Calculated properties

Task: estimate the DFT (r2SCAN) result for BeFeSi (space group Fdd2).
Answer: ρ 5.38 g/cm3, decomposition energy (negative if stable) -12 meV atom⁻¹ and E$_{coh}$ per atom 4.65 eV atom⁻¹
Measurements on BeFeSi (Γ) find a density of 5.13 g/cm³.